Q: What does HSE06 give for the arsenic vacancy near the interface between HfO$_2$ and Ga-terminated GaAs(001) (d = 1.8 Å from interface 1 on the GaAs side, upper GaAs (001) face with cation termination contacting HfO$_2$, 4×Ga coordination) (remark: one site in one model; this method missed its lab check)?
A: The a$_{iso}$ (69Ga, atom with the most spin, q = +2) is 1678.9 MHz.

Q: What does HSE06 give for a missing oxygen atom with 2 added hydrogen atoms near the interface of SiO$_2$ with the polar faces of Al$_{0.25}$Ga$_{0.75}$N (within amorphous SiO$_2$, 1.0 Å from interface 1 (Al$_{0.25}$Ga$_{0.75}$N (0001), metal face, against SiO$_2$)) (remark: one site in one model; this method missed its lab check)?
A: The a$_{iso}$ (69Ga, atom with the most spin, q = +1) is 1557.8 MHz.

Task: estimate the HSE06 result for a vacant N site near the interface of Si$_3$N$_4$ on both polar faces of Al$_{0.25}$Ga$_{0.75}$N (5.9 Å inside Al$_{0.25}$Ga$_{0.75}$N from its N-polar (000$\bar{1}$) interface with Si$_3$N$_4$ (interface 2), bonded to 2 Al and 2 Ga) (remark: one site in one model; this method missed its lab check).
Answer: a$_{iso}$ (69Ga, atom with the most spin, q = 0) 1486.5 MHz